DFT results

We ran MS-PBEl on Hf3TiPd12 (P-3m1) and found that its DOS near E_F (about ±0.4 eV) is 0.205 states/eV per atom. When Ni3Co3Ga2 (Pmmm) (+1.2% isotropic strain within the (001) plane) is calculated with CHGNet 0.3.0 (machine-learned potential), the ΔE vs. the undeformed cell is 0.748 meV per atom and the mean in-plane stress σ_∥ (positive = tensile) is 0.808 GPa.